Calculations on PbGe₃O₈ (space group P2, monoclinic) with TM (remark: doubtful: the cell isn't fully relaxed) yield a directional harmonic mean hole mass ⟨1/m_h*⟩⁻¹ of 3.102 m0 and a mixing energy relative to PbO₂ and GeO₂ in the Pbcn structure of 53.67 meV atom⁻¹.
With HLE17, we obtain for HgCdMg₂Te₂Se₂ (space group P1, triclinic) a directional harmonic mean hole mass ⟨1/m_h*⟩⁻¹ of 0.466 m0.